crystal	system	method	remark	result
methylated a-SiO2 representing SiOCH, with surface densities of 2.8 nm⁻² for Si-CH3 and 1.4 nm⁻² for OH	reaction O-H* + Mn(iPr-amd)2 → O-Mn(iPr-amd)* + HiPr-amd (Mn(iPr-amd)2 = bis(N,N'-diisopropylacetamidinato)manganese) at a full inhibitor layer of (dimethylamino)trimethylsilane (bound by SiMe3(NMe2) + H* → SiC3H9* + C2H7N; 0.7 per nm²), A = 1.45 nm², P = 10 Pa	transition-state theory on r2SCAN+rVV10	not checked against measurements; from a constrained structure, not a true saddle; one patch of a glass that a learned potential made; the slab may have a lower form; with estimated vibrations	kB T² d ln k/dT for the reaction from the adsorbed state at 250 °C 0.27 eV; lg(A/s⁻¹) for the forward reaction of the adsorbed reactant, T = 250 °C 9.3; decadic logarithm of the rate coefficient in s⁻¹ for reaction out of the adsorbed state at 250 °C 6.7; log10 of the reverse rate constant in s⁻¹ at 250 °C 3.0; log10(forward TOF / s⁻¹) at 250 °C, without the back reaction -0.9
amorphous MoO3 with 4.1 OH per nm² (a model of molybdenum's native oxide), carrying the product of Mo(cht)(CO)3 → Mo(cht)(CO)2* + CO	H2 adsorbed, lateral cell area: 1.46 nm²	transition-state theory on optB88-vdW//r2SCAN+rVV10	not checked against measurements; one patch of a glass that a learned potential made; the precursor's own reaction is doubtful; the reference surface relaxed to a lower form	Arrhenius activation energy for molecular desorption (250 °C) 0.21 eV; 150 °C rate constant for desorption as the intact molecule, as log10(k/s⁻¹) 10.3; 250 °C rate constant for desorption as the intact molecule, as log10(k/s⁻¹) 10.8; 350 °C rate constant for desorption as the intact molecule, as log10(k/s⁻¹) 11.1; 450 °C rate constant for desorption as the intact molecule, as log10(k/s⁻¹) 11.3
amorphous HfO2 surface bearing 6.7 OH groups per nm²	reaction [C4H9S]* + GaMe3 → Me* + [C4H9S]GaMe2 (GaMe3 = trimethylgallium) at a full inhibitor layer of butanethiol (bound by BuSH + OH* → C4H9S* + H2O; 3.3 per nm²), less one molecule per cell,, A = 1.19 nm², P = 10 Pa	transition-state theory on HSE06-D3(BJ)//r2SCAN+rVV10	not checked against measurements; no saddle was found; one patch of a glass that a learned potential made; the products lie above the transition state; with estimated vibrations	base-10 logarithm of the per-site net rate in s⁻¹ at 150 °C, assuming no competing reactions -18.0; base-10 logarithm of the per-site net rate in s⁻¹ at 250 °C, assuming no competing reactions -13.4; base-10 logarithm of the per-site net rate in s⁻¹ at 350 °C, assuming no competing reactions -10.3
ruthenium (0001) with 100% of its fcc hollows filled by adsorbed H	reaction Ru(dmbd)(CO)3 → Ru(dmbd)(CO)2* + CO* (Ru(dmbd)(CO)3 = tricarbonyl(2,3-dimethylbutadiene)ruthenium), lateral cell area: 1.01 nm²	rev-vdW-DF2//r2SCAN+rVV10	not checked against measurements	reaction energy to the adsorbed products, relative to the separated reactants -0.13 eV